Simulation summary

orthorhombic AlBN2 in No. 26 | PBE (remark: doubtful: it includes the strain energy of another functional's geometry) | E_mix (ref. AlN and BN, both P63mc): 243.3 meV per atom
hexagonal Al3BN4 in No. 186 | PET-OMat-S (machine-learned potential) | E_mix (ref. AlN and BN, both P63mc): 169.0 meV per atom